According to r2SCAN+rVV10, Ge<sub>5</sub>S<sub>4</sub>Se (R-3m, no. 166) has a ΔH<sub>f</sub> of -0.22 eV/atom. According to r2SCAN+rVV10, Au<sub>3</sub>AgCu<sub>2</sub> (P4/mmm, no. 123) has a ΔH<sub>f</sub> of -0.06 eV/atom.